DFT results

With r2SCAN meta-GGA, we obtain for TiIr2Zn (P4/mmm) (remark: elastically unstable) a density of 14.6 g/cm³.

Calculations on orthorhombic La4PtSn8 (Pmm2) with r2SCAN meta-GGA yield a formation energy of -0.78 eV per atom.

With r2SCAN+rVV10, we obtain for Sn6TeSe3S2 (C2/m) a volume of 27.2 Å³ per atom.

With r2SCAN+rVV10, we obtain for hexagonal La3AuSnSe7 (P6_3) a theoretical band gap of 1.67 eV.

With r2SCAN meta-GGA, we obtain for trigonal ordered HfAs0.75P0.25 (P-3m1) a reflectance (450 nm) of 40 %, a reflectance (550 nm) of 49 %, a reflectance (633 nm) of 52 % and a reflectance (650 nm) of 53 %.

With r2SCAN meta-GGA, we obtain for orthorhombic Sr3Pt2Al9 (Immm) a plasma frequency of 3.59 eV, a rms Fermi velocity of 5.08 ×10⁵ m/s, a resistivity times mean free path of 20.9 ×10⁻¹⁶ Ω m², a lowest plasma frequency of 2.53 eV, a highest plasma frequency of 4.46 eV and a resistivity times mean free path along best axis of 14.1 ×10⁻¹⁶ Ω m².

With r2SCAN+rVV10 shifted to the HSE06 gap, we obtain for Cs2Ag2PaSe4 (C2/m) a theoretical onset above band gap of 0.39 eV, an onset of direct absorption at 10 per μm of 3.76 eV, a direct absorption at 589 nm of 0.41 per μm and an efficiency of an ideal solar cell 0.5 μm thick by direct absorption of 9.3 %.

Calculations on trigonal AgInMo2O8 (P-3m1) with r2SCAN meta-GGA yield a formation energy of -1.80 eV per atom.

Calculations on orthorhombic Sr(BF4)Br (Pmn2_1) with r2SCAN meta-GGA yield a field gradient Vzz (Sr) of -3.37 ×10²¹ V/m², a field gradient's asymmetry (Sr) of 0.59, a quadrupole coupling size (Sr) of 24.8 MHz, a highest NQR line (Sr) of 4.02 MHz, a field gradient Vzz (B) of -0.22 ×10²¹ V/m² and a field gradient's asymmetry (B) of 0.40.

Calculations on CaMgSi (F-43m) with r2SCAN meta-GGA yield a distance to the next valence band of 0.00 eV.

Calculations on rhombohedral Ce5Fe2B6 (R-3m) with r2SCAN meta-GGA yield a permittivity at 633 nm (ε1) of 4.8 and a permittivity at 633 nm (ε2) of 22.

With r2SCAN meta-GGA, we obtain for YTaC2 (Pnma) an absorption of a small sphere in water (400 to 700 nm) of 15 μm²/μm³ and an absorption of a small sphere in water (700 to 1350 nm) of 6.1 μm²/μm³.

With r2SCAN meta-GGA, we obtain for tetragonal Sc2ZrSnB (P4/mmm) a states at the Fermi level of 0.42 per eV per atom.

With r2SCAN meta-GGA, we obtain for FeAgGa (P4/nmm) a log moment slope with log volume of 0.52 and a hydrostatic bulk modulus of 118 GPa.

With r2SCAN meta-GGA, we obtain for tetragonal Hf2ZrSn (P4/mmm) a resistivity times mean free path along worst axis of 14.6 ×10⁻¹⁶ Ω m².

Calculations on YMoN3 (P21/m) with r2SCAN meta-GGA yield a shear modulus of 50.7 GPa, a Young's modulus of 135 GPa, a Poisson ratio of 0.33, a density of 4.91 g/cm³, a hydrostatic bulk modulus of 131 GPa and a universal anisotropy index of 0.69.